Simulation summary

A (100)-oriented surface of Al3PAs2 (space group C2) (t_film = 17.8 Å) was studied in HSE06 hybrid DFT, where its EA equals 4.3 eV.

A (100)-oriented surface of BiInSe3 (space group Pnma) (t_film = 9.8 Å) was studied in DFT-LDA, where its EA equals 5.3 eV.